According to r2SCAN ΔSCF on HSE06 geometries, an O atom (bonded to 1 Si at 1.58 Å and 1 Ga at 1.81 Å with an angle of 133°; 2.9 Å from the defect's centre; 3.2 Å into the amorphous SiO2 from the interface at the N face (000-1) of GaN) at interstitial H (charge -1; 4.0 Å into the amorphous SiO2 from the interface at the N face (000-1) of GaN) in a stack of SiO2 on the polar faces of GaN (remark: atoms' shifts narrowly missed their lab check; one small model of the interface; atoms move off their sites; not converged with the cell's size) has a core-level O 1s binding-energy shift (relative to the same atom without the defect) of -0.55 eV.
According to r2SCAN ΔSCF, a Si-for-Hf substitution (Si_Hf) in baddeleyite-type HfO2 (charge 0, atom: O with 1 Si at 1.64 Å and 2 Hf at 2.07 to 2.17 Å, 1.6 Å from the defect) (remark: such values missed their lab check) has a core-level O 1s binding-energy shift (relative to the same site in the perfect crystal) of 1.07 eV, a core-level O 1s binding-energy shift (relative to the mean over O's sites in the perfect crystal) of 0.83 eV, an initial-state part of the O 1s shift (relative to the same site in the perfect crystal) of 0.59 eV and a final-state (screening) part of the O 1s shift (relative to the same site in the perfect crystal) of 0.48 eV.
According to HSE06 ΔSCF on r2SCAN geometries, an O atom (of a hydroxyl; neighbours Ga at 1.87 Å (which has 4 O), Zn at 2.01 Å (5 O); H at 0.968 Å; 0.97 Å from the defect) at interstitial H (charge -1; as a hydroxyl; nearest metals Ga at 2.4 Å, Zn at 2.5 Å, Ga at 2.6 Å, Zn at 2.6 Å and Zn at 3.0 Å) in a-InGaZnO4 (low density, 5.24 g/cc) (remark: a learned potential made the glass; metals trap two of the electrons, and in HSE06 such forms are almost never as stable as charge +1; includes a lasting rearrangement of the glass; without the cell's charged background, about 0.2 eV higher per unit of positive charge) has a core-level O 1s binding-energy shift (relative to its element's mean in the defect-free film) of 0.95 eV.
At the PBEsol ΔSCF on HSE06 geometries level, an O atom (bonded to 2 Si at 1.59 to 1.60 Å with an angle of 148°; 5.6 Å into the amorphous SiO2 from the interface) in a stack of a-La2O3/a-SiO2 stack (remark: atoms' shifts narrowly missed their lab check; one small model of the interface; includes this model's interface dipole) shows a core-level O 1s binding-energy shift (relative to the mean line inside the amorphous La2O3) of 3.99 eV, an initial-state part of the O 1s shift (relative to the mean line inside the amorphous La2O3) of 1.75 eV and a final-state (screening) part of the O 1s shift (relative to the mean line inside the amorphous La2O3) of 2.24 eV.
According to PBEsol ΔSCF on HSE06 geometries, an O atom (bonded to 1 H at 0.97 Å, 1 Ga at 2.04 Å and 1 Hf at 2.27 Å; bonded to the added H; 0.4 Å into the amorphous InGaZnO4 from the interface) at interstitial H (charge +1; 0.5 Å into the amorphous HfO2 from the interface) in a stack of amorphous HfO2 on amorphous InGaZnO4 (remark: atoms' shifts narrowly missed their lab check; one small model of the interface) has a core-level O 1s binding-energy shift (relative to the mean line inside the amorphous InGaZnO4 without the defect) of 1.64 eV, an initial-state part of the O 1s shift (relative to the mean line inside the amorphous InGaZnO4 without the defect) of 0.88 eV and a final-state (screening) part of the O 1s shift (relative to the mean line inside the amorphous InGaZnO4 without the defect) of 0.76 eV.
According to PBEsol ΔSCF on r2SCAN+rVV10 geometries, an O atom (in CHO2; bonded to C; accepting an H bond from O) of reacted HCOOH (split into CHO2 (on Al) and H (on O)) on bare (0001) surface of α-Al2O3 (coverage 0.73 per nm²) (remark: not checked against measurements; other products may be lower) has a core-level O 1s binding-energy shift (relative to O bonded to C in gaseous HCOOH) of -2.01 eV.
According to r2SCAN ΔSCF, an O atom (neighbours Ga at 1.78 Å (which has 4 O), Ga at 1.83 Å (4 O), Zn at 2.00 Å (4 O)) in a-GaZnO (Ga:Zn = 1:5) (defect-free, quenched sample 1) (remark: not checked against measurements; a learned potential made the glass) has a core-level O 1s binding-energy shift (relative to its element's mean in the defect-free film) of 0.46 eV.
According to LAK ΔSCF on r2SCAN geometries, an O atom (neighbours Zn at 1.99 Å (which has 4 O), In at 2.07 Å (5 O), In at 2.24 Å (6 O); 2.63 Å from the defect) at interstitial H (charge -1; as H on metal; nearest metals In at 1.7 Å, In at 2.1 Å, Zn at 2.5 Å, In at 3.2 Å and In at 3.4 Å) in amorphous In-Ga-Zn-O (In:Ga:Zn = 2:1:1) (remark: not checked against measurements; a learned potential made the glass; usually not the lowest form at this charge; includes a lasting rearrangement of the glass; without the cell's charged background, about 0.2 eV higher per unit of positive charge) has a core-level O 1s binding-energy shift (relative to its element's mean in the defect-free film) of -0.95 eV.
At the LAK ΔSCF on r2SCAN geometries level, an O atom (neighbours Ga at 1.82 Å (which has 4 O), Ga at 1.89 Å (4 O), Ga at 2.11 Å (5 O); 2.31 Å from the defect) at an O vacancy (charge +2; the missing O was bonded to 4 Ga; nearest metals Ga at 2.1 Å, Ga at 2.2 Å, Ga at 2.3 Å, Ga at 2.4 Å and Ga at 3.3 Å) in amorphous Ga2O3 (remark: not checked against measurements; a learned potential made the glass; without the cell's charged background, about 0.2 eV higher per unit of positive charge) shows a core-level O 1s binding-energy shift (relative to its element's mean in the defect-free film) of 0.51 eV.
At the r2SCAN ΔSCF level, an O atom (neighbours In at 2.03 Å (which has 6 O), In at 2.04 Å (6 O), In at 2.05 Å (6 O); 3.25 Å from the defect) at interstitial H (charge -1; as H on metal; nearest metals In at 1.8 Å, In at 2.1 Å, Ga at 2.9 Å, In at 3.6 Å and In at 3.7 Å) in amorphous In-Ga-Zn oxide (In:Ga:Zn = 10:1:1) (remark: not checked against measurements; a learned potential made the glass; usually not the lowest form at this charge; without the cell's charged background, about 0.2 eV higher per unit of positive charge) shows a core-level O 1s binding-energy shift (relative to its element's mean in the defect-free film) of -0.83 eV.
At the r2SCAN ΔSCF on r2SCAN+rVV10 geometries level, an O atom (in C7H9O2Si; bonded to H and Si; accepting an H bond from O) of the adsorbed product of the step O-SiPh(OMe)2* + H2O → O-SiPh(OH)(OMe)* + MeOH (earlier: SiPh(OMe)3 binds at O-H and loses OMe as MeOH) on amorphous SiO2 with a surface OH density of 4.1 nm⁻² (coverage 0.69 per nm²) (remark: not checked against measurements; one small patch, and a learned potential made the glass; the surface is metastable, as it has a lower form; the product may have lower forms) shows a core-level O 1s binding-energy shift (relative to O bonded to 2 H in gaseous H2O) of -0.80 eV, an initial-state part of the O 1s shift (relative to O bonded to 2 H in gaseous H2O) of 1.20 eV and a final-state (screening) part of the O 1s shift (relative to O bonded to 2 H in gaseous H2O) of -2.00 eV.
According to r2SCAN ΔSCF, an O atom (neighbours Zn at 1.93 Å (which has 4 O), Zn at 1.95 Å (4 O), Zn at 1.99 Å (4 O), Zn at 2.03 Å (3 O); 2.96 Å from the defect) at an O vacancy (charge 0; the missing O was bonded to 1 In, 1 Ga and 1 Zn; nearest metals In at 1.1 Å, Zn at 1.8 Å, Ga at 2.9 Å, Zn at 3.1 Å and Zn at 3.3 Å) in amorphous In-Ga-Zn oxide (In:Ga:Zn = 1:1:4) (remark: not checked against measurements; a learned potential made the glass) has a core-level O 1s binding-energy shift (relative to its element's mean in the defect-free film) of 0.16 eV.
At the LAK ΔSCF on r2SCAN geometries level, an O atom (neighbours Ga at 1.82 Å (which has 5 O), Zn at 1.93 Å (4 O), In at 2.11 Å (5 O); 2.78 Å from the defect) at an O vacancy (charge +2; the missing O was bonded to 2 In and 1 Zn; nearest metals In at 2.6 Å, In at 2.6 Å, Zn at 2.9 Å, Ga at 3.1 Å and In at 3.5 Å) in amorphous In-Ga-Zn-O (In:Ga:Zn = 3:1:1) (remark: not checked against measurements; a learned potential made the glass; includes a lasting rearrangement of the glass; without the cell's charged background, about 0.2 eV higher per unit of positive charge) shows a core-level O 1s binding-energy shift (relative to its element's mean in the defect-free film) of -0.34 eV.
According to PBEsol ΔSCF on r2SCAN geometries, the C-O pair (C_N–O_N) in wurtzite AlN (#186) (charge 0, atom: O with 4 Al at 1.93 to 2.03 Å, part of the defect) (remark: such values missed their lab check) has a core-level O 1s binding-energy shift (relative to O on N's site at charge +1) of -0.64 eV.
At the r2SCAN ΔSCF level, an O atom (bonded to 2 Ta at 2.16 to 2.23 Å and 2 Hf at 2.22 to 2.31 Å; 1.8 Å from the defect's centre; 1.9 Å into the amorphous HfO2 from the electrode's outer plane) at an O vacancy (2.0 Å into the amorphous HfO2 from the electrode's outer plane) in a stack of TaN(001)/a-HfO2/TaN(001) (+4.8 O/nm²) (remark: atoms' shifts narrowly missed their lab check; one small model of the interface; the stack has a lower, rebuilt form; includes a wider rearrangement of the stack; atoms move off their sites; a lower structure may be missing) shows a core-level O 1s binding-energy shift (relative to the same atom without the defect) of 0.09 eV.
According to LAK ΔSCF on r2SCAN geometries, an O atom (neighbours Ga at 1.83 Å (which has 4 O), Zn at 1.95 Å (4 O), Zn at 1.95 Å (4 O)) in amorphous In-Ga-Zn-O (In:Ga:Zn = 1:3:2) (defect-free, quenched sample 5) (remark: not checked against measurements; a learned potential made the glass) has a core-level O 1s binding-energy shift (relative to its element's mean in the defect-free film) of -0.33 eV.
At the LAK ΔSCF on r2SCAN geometries level, an O atom (of a hydroxyl; neighbours In at 2.17 Å (which has 6 O), In at 2.24 Å (6 O), In at 2.34 Å (6 O); H at 0.973 Å; 0.97 Å from the defect) at an O vacancy holding two H (charge +2; as one H on metal and a hydroxyl; the missing O was bonded to 3 In and 1 Zn; nearest metals In at 2.0 Å, In at 2.5 Å, In at 2.6 Å, Zn at 2.6 Å and In at 3.6 Å) in amorphous In-Ga-Zn-O (In:Ga:Zn = 5:1:3) (remark: a learned potential made the glass; without the cell's charged background, about 0.2 eV higher per unit of positive charge) shows a core-level O 1s binding-energy shift (relative to its element's mean in the defect-free film) of 1.81 eV.
At the LAK ΔSCF on r2SCAN geometries level, an O atom (neighbours In at 2.05 Å (which has 5 O), In at 2.06 Å (5 O), In at 2.14 Å (5 O)) in a-InZnO (In:Zn = 5:1) (defect-free, quenched sample 2) (remark: not checked against measurements; a learned potential made the glass) shows a core-level O 1s binding-energy shift (relative to its element's mean in the defect-free film) of -0.21 eV.
According to r2SCAN ΔSCF on r2SCAN+rVV10 geometries, an O atom (bonded to H and C; donating an H bond to O) of intact adsorbed HCOOH on bare, unpassivated (101) surface of the anatase polymorph of TiO2 (coverage 0.86 per nm²) (remark: not checked against measurements) has a core-level O 1s binding-energy shift (relative to O bonded to H and C in gaseous HCOOH) of -1.57 eV, an initial-state part of the O 1s shift (relative to O bonded to H and C in gaseous HCOOH) of 0.36 eV and a final-state (screening) part of the O 1s shift (relative to O bonded to H and C in gaseous HCOOH) of -1.93 eV.
According to PBEsol ΔSCF on r2SCAN+rVV10 geometries, an O atom (in ClMoO2; bonded to Mo; one of 2 alike) of the adsorbed product of the step Si-H* + MoO2Cl2 → Si-MoO2Cl* + HCl on 4H-SiC(0001), with one H on each top Si atom (coverage 1.02 per nm²) (remark: not checked against measurements; the product may have lower forms; less sure, as electrons probably drifted into a level that the hole pulls down) has a core-level O 1s binding-energy shift (relative to O bonded to Mo in gaseous MoO2Cl2) of -2.07 eV.
At the LAK ΔSCF on r2SCAN geometries level, an O atom (neighbours Ga at 1.83 Å (which has 4 O), In at 2.12 Å (6 O), In at 2.18 Å (6 O)) in a-InGaO (In:Ga = 2:1) (defect-free, quenched sample 1) (remark: not checked against measurements; a learned potential made the glass) shows a core-level O 1s binding-energy shift (relative to its element's mean in the defect-free film) of -0.29 eV.
According to r2SCAN ΔSCF, an O atom (neighbours Ga at 1.80 Å (which has 5 O), Zn at 2.03 Å (5 O), In at 2.11 Å (6 O)) in amorphous In-Ga-Zn-O (In:Ga:Zn = 3:2:1) (defect-free, quenched sample 2) (remark: not checked against measurements; a learned potential made the glass) has a core-level O 1s binding-energy shift (relative to its element's mean in the defect-free film) of -0.75 eV.
According to HSE06 ΔSCF on r2SCAN geometries, an O atom (of a hydroxyl; neighbours In at 2.17 Å (which has 6 O), In at 2.29 Å (7 O), In at 2.31 Å (5 O); H at 0.979 Å; 0.98 Å from the defect) at interstitial H (charge -1; as a hydroxyl; nearest metals In at 2.4 Å, Ga at 2.5 Å, In at 2.5 Å, In at 2.7 Å and Ga at 3.0 Å) in amorphous In-Ga oxide (In:Ga = 1:1) (remark: a learned potential made the glass; metals trap two of the electrons, and in HSE06 such forms are almost never as stable as charge +1; includes a lasting rearrangement of the glass; without the cell's charged background, about 0.2 eV higher per unit of positive charge) has a core-level O 1s binding-energy shift (relative to its element's mean in the defect-free film) of 0.38 eV.
At the PBEsol ΔSCF on HSE06 geometries level, the mean line of the regular O atoms inside the amorphous HfO2 in a stack of HfO2/SiO2/strained-Si0.75Ge0.25(001) stack (Si in-plane lattice parameter) (remark: one small model of the interface; the alloy is an ordered stand-in; includes this model's interface dipole) shows a core-level O 1s binding-energy shift (relative to the mean line inside the amorphous SiO2 on the channel's upper face) of -1.31 eV.
According to HSE06 ΔSCF, an O atom (bonded to 3 Al at 1.78 to 1.81 Å; 1.7 Å into the amorphous Al2O3 from the interface at the C face (000-1) of 4H-SiC) in a stack of Al2O3 layer on the 4H-SiC(0001) surface (remark: atoms' shifts narrowly missed their lab check; one small model of the interface) has a core-level O 1s binding-energy shift (relative to the mean line inside the amorphous Al2O3) of 0.23 eV.
According to HSE06 ΔSCF, an O atom (bonded to 1 Si at 1.64 Å and 1 As at 1.83 Å with an angle of 147°; bonded to the added As; at the Si/SiO2 interface at the channel's upper face) at a Si dangling bond (backed by two Si and one O) with As in place of the Si (charge 0; 0.5 Å into the Si from the Si/SiO2 interface at the channel's upper face) in a stack of HfO2/SiO2/(001) Si heterostructure (remark: atoms' shifts narrowly missed their lab check; one small model of the interface) has a core-level O 1s binding-energy shift (relative to the mean line inside the amorphous SiO2 on the channel's upper face without the defect) of -1.56 eV.
At the r2SCAN ΔSCF level, an O atom (neighbours Zn at 1.97 Å (which has 4 O), Zn at 2.01 Å (5 O), Zn at 2.05 Å (5 O), In at 2.10 Å (6 O)) in amorphous In-Ga-Zn-O (In:Ga:Zn = 1:3:6) (defect-free, quenched sample 1) (remark: not checked against measurements; a learned potential made the glass) shows a core-level O 1s binding-energy shift (relative to its element's mean in the defect-free film) of -0.37 eV.
According to HSE06 ΔSCF on r2SCAN geometries, an O atom (neighbours Ga at 1.95 Å (which has 6 O), In at 2.12 Å (5 O), Zn at 2.18 Å (5 O), In at 2.27 Å (5 O); 2.4 Å from the defect) at interstitial H (charge -1; as H on metal; nearest metals Zn at 1.8 Å, In at 1.8 Å, Ga at 2.5 Å, Ga at 3.1 Å and In at 3.2 Å) in amorphous In-Ga-Zn oxide (In:Ga:Zn = 2:2:1) (remark: not checked against measurements; a learned potential made the glass; usually not the lowest form at this charge; without the cell's charged background, about 0.2 eV higher per unit of positive charge) has a core-level O 1s binding-energy shift (relative to its element's mean in the defect-free film) of -0.58 eV.
At the r2SCAN ΔSCF level, an O atom (neighbours Ga at 1.87 Å (which has 4 O), Ga at 2.05 Å (5 O), In at 2.10 Å (5 O)) in a-InGaO (In:Ga = 3:1) (defect-free, quenched sample 2) (remark: not checked against measurements; a learned potential made the glass) shows a core-level O 1s binding-energy shift (relative to its element's mean in the defect-free film) of 0.20 eV.
At the PBEsol ΔSCF on r2SCAN geometries level, an O atom (bonded to 1 Al at 1.81 Å and 3 Mo at 2.09 to 2.15 Å; 1.3 Å outside the electrode's outer plane) in a stack of amorphous Al2O3 between Mo(110) electrodes (remark: atoms' shifts narrowly missed their lab check; one small model of the interface; the stack has a lower, rebuilt form; the shift's zero is unsure by a few tenths of an eV) shows a core-level O 1s binding-energy shift (relative to the mean line 3 to 5.5 Å from the metal in the amorphous Al2O3) of -0.19 eV, an initial-state part of the O 1s shift (relative to the mean line 3 to 5.5 Å from the metal in the amorphous Al2O3) of 0.92 eV and a final-state (screening) part of the O 1s shift (relative to the mean line 3 to 5.5 Å from the metal in the amorphous Al2O3) of -1.11 eV.
According to r2SCAN ΔSCF on HSE06 geometries, an O atom (bonded to 1 H at 0.96 Å, 1 Ga at 1.85 Å and 1 Zn at 2.16 Å; bonded to the added H; 0.8 Å into the amorphous InGa3Zn2O8 from the interface) at interstitial H (charge +1; 0.7 Å into the amorphous InGa3Zn2O8 from the interface) in a stack of amorphous Al2O3 on amorphous InGa3Zn2O8 (remark: atoms' shifts narrowly missed their lab check; one small model of the interface; includes a wider rearrangement of the stack) has a core-level O 1s binding-energy shift (relative to the mean line inside the amorphous InGa3Zn2O8 without the defect) of 1.36 eV.
According to RPBE ΔSCF on r2SCAN+rVV10 geometries, an O atom (in O3Ru; bonded to Ru, and to Ti of the surface; one of 3 alike) of the adsorbed product of the step RuO4 → RuO3* + O* on clean TiN(100) slab (coverage 0.86 per nm²) (remark: not checked against measurements; may be in another magnetic state; the product may have lower forms) has a core-level O 1s binding-energy shift (relative to O bonded to Ru in gaseous RuO4, after adding the adsorbate-free surface's work function) of -7.13 eV.